Calculated properties

Y2InGaAl3N7 (Cm, No. 8) / r²SCAN / enthalpy of mixing ΔH_mix from the Cm end members In3GaAl3N7 and Y3GaAl3N7 -0.119 meV/atom